DFT results

Co [Fm$\bar{3}$m], open step edge parallel to [11$\bar{2}$] between (111) terraces, unreconstructed, one layer high, from the vicinal (243) surface with terraces 7.3 Å wide; PBEsol (remark: the same calculation in r2SCAN+rVV10 missed its lab check); formation energy per step-edge period 954 meV; E$_{step}$ per unit length 225.0 meV/Å
W [Im$\bar{3}$m], ledge along [$\bar{1}$11] on the (211)-oriented surface, unreconstructed, one layer high, from the vicinal (312) surface with terraces 6.7 Å wide; LDA on rescaled PBEsol geometries (remark: the same calculation in r2SCAN+rVV10 missed its lab check); formation energy per step-edge period 167 meV; E$_{step}$ per unit length 61.3 meV/Å
TiN [Fm-3m], open step along [11-2] on the Ti-ended (111) surface, unreconstructed, one layer high, from the vicinal (375) surface with terraces 7.4 Å wide, lowest-energy edge termination in PBEsol at midway chemical potentials, whose least coordinated atom is Ti with 3 neighbours, with 1 more N atom per period than the crystal and its terraces would have; r2SCAN+rVV10 on rescaled PBEsol geometries (remark: this method missed its lab check; run without spin, though a magnetic state lies lower; the unreconstructed terrace may be unstable against steps); E$_{step}$ per period (μ halfway between the pure-element limits) -1072 meV; step line energy at the midpoint of the chemical potential range bounded by the pure elements -206.7 meV/Å; step energy per repeat unit under Ti-rich conditions (Δμ_Ti = 0 relative to elemental Ti) 973 meV; step energy per repeat unit under N-rich conditions (Δμ_N = 0 relative to elemental N) -3118 meV